When Ca2MgTeO6 (space group R-3, No. 148) is calculated with DFT-r2SCAN, the volume is 12 Å³/atom.